Task: estimate the DFT-r2SCAN result for the (11-20) surface plane of Ti3VAl2N2 (P3m1) (4.4 Å slab).
Answer: density of states within about 0.2 eV of the Fermi energy 0.528 states/eV per atom

Q: What does DFT-r2SCAN give for VNi5 (C2/m)?
A: The average volume per atom is 10.7 Å3/atom.

Q: What does DFT-r2SCAN give for the neutral palladium vacancy in Ta2PdSe6 (C2/m) (calculated in a cell of 45 atoms)?
A: The density of states within about 0.4 eV of the Fermi energy is 0.246 states/eV per atom.

Task: estimate the DFT-HSE06 result for a neutral Zn vacancy (site 3 of 3) in Y2AgZn4Al3 (P-4m2) (30-atom cell).
Answer: density of states within about 0.4 eV of the Fermi energy 0.375 states/eV per atom

Task: estimate the r²SCAN+rVV10 result for the (10-10) surface plane of Ta2Co3Sn (P63/mmc) (12.9 Å slab).
Answer: specific surface energy 3.29 J m-2

Q: What does DFT-r2SCAN give for Sn substituting for W in Ba2WO5 (Pnma) (1 in 4)?
A: The lattice parameter along the a axis is 7.479 Å, the b lattice parameter is 5.752 Å, the unit-cell edge length c is 11.57 Å, the mean dopant-site bond length (CN = 6) is 2.060 Å and the change in average atomic volume is 1.421 %.

Task: estimate the MS1 result for an iodine-for-selenium substitution in Zn3Se2Te (Imm2) (sublattice concentration 1/10) (remark: doubtful: it includes the strain energy of another functional's geometry).
Answer: substitutional energy 2.11 eV

Task: estimate the DFT-PBEsol result for Zn2WMoN4 (P-6m2).
Answer: lowest optical-branch frequency at the BZ center (negative for an imaginary mode) 56.45 cm-1